Computed values

* Ni2Si in Pnma, H migration by the interstitial mechanism, at the highest saddle for diffusion in three dimensions, H next to 3 Ni and 1 Si: r²SCAN vibrational energy ħω of H in the fixed host (lower of two modes across the path) 160 meV, vibrational energy ħω of H in the fixed host (higher of two modes across the path) 214 meV
* Ti$_{2}$N in P4$_{2}$/mnm, hydrogen trapped by the titanium vacancy, H adjacent to 3 Ti and 1 N: r²SCAN vibrational energy ħω of H in the fixed host (lowest of three modes) 78 meV, vibrational energy ħω of H in the fixed host (middle of three modes) 94 meV, vibrational energy ħω of H in the fixed host (highest of three modes) 183 meV
* VC in Fm$\bar{3}$m, H diffusing interstitially, highest-energy TS for 3D migration, H coordination: 2 C + 2 V: r²SCAN (remark: run without spin, though r2SCAN would give the crystal moments) vibrational energy ħω of H in the fixed host (lower of two modes across the path) 75 meV, vibrational energy ħω of H in the fixed host (higher of two modes across the path) 258 meV
* TiN in Fm$\bar{3}$m, H diffusing interstitially, at the highest-energy saddle point for 3D diffusion, H coordinated by 1 N: r²SCAN vibrational energy ħω of H in the fixed host (lower of two modes across the path) 177 meV, vibrational energy ħω of H in the fixed host (higher of two modes across the path) 177 meV